Computed values

r2SCAN meta-GGA predicts that the Cu-Al compound CuAl₅ (space group C2/m, monoclinic) has a phonon-limited resistivity at 300 K of 5.2 μΩ cm.